Compound; Symmetry; System; Method; Density of electronic states g(E) within roughly 0.4 eV on either side of the Fermi level [states/eV per atom]
HfTaSe4; P-6m2, No. 187; iodine atom occupying a selenium lattice site (next to 3 Hf), sublattice concentration 1/16; r2SCAN+rVV10; 0.499